First-principles data

Within r2SCAN+rVV10 with HSE06 band edges, the cubic strontium fluoride (110)/orthorhombic zinc chloride (010) heterojunction is found to have a valence offset (film less substrate) of -1.58 eV and a conduction offset (film less substrate) of 1.92 eV. Within r2SCAN+rVV10 with HSE06 band edges, Fm-3m KF(100) on C2/c SrSiO3(100), fit 2 is found to have a valence offset (film less substrate) of -1.68 eV and a conduction offset (film less substrate) of 0.259 eV. P21 HfZrO4(001) [ferroelectric hafnia (100)] on Pmc21 ScAlN2(010) [wurtzite (10-10)] was studied in r2SCAN+rVV10 with HSE06 band edges, where its valence offset (film less substrate) equals -2.32 eV and its conduction offset (film less substrate) equals -0.809 eV. Ia-3 Dy2O3(110) on F-43m SiC(110) was studied in r2SCAN+rVV10 with HSE06 band edges (remark: 4f levels left out), where its valence offset (film less substrate) equals -1.92 eV and its conduction offset (film less substrate) equals 1.35 eV. the hexagonal gallium(II) sulfide (0001)/tetragonal platinum(II) sulfide (110) heterojunction, fit 3 was studied in r2SCAN+rVV10 with HSE06 band edges, where its valence offset (film less substrate) equals -0.489 eV and its conduction offset (film less substrate) equals 0.222 eV. the tetragonal magnesium fluoride (100)/cubic gallium nitride (100) heterojunction, fit 2 was studied in r2SCAN+rVV10 with HSE06 band edges, where its valence offset (film less substrate) equals -3.79 eV and its conduction offset (film less substrate) equals 2.84 eV. P21/c HfO2(10-1) on Pmc21 AlInN2(010) [wurtzite (10-10)], fit 2 was studied in r2SCAN+rVV10 with HSE06 band edges, where its valence offset (film less substrate) equals -1.33 eV and its conduction offset (film less substrate) equals 1.82 eV. the cubic carbon(110)/cubic scandium oxide (110) heterojunction was studied in r2SCAN+rVV10 with HSE06 band edges, where its valence offset (film less substrate) equals 1.69 eV and its conduction offset (film less substrate) equals 1.30 eV.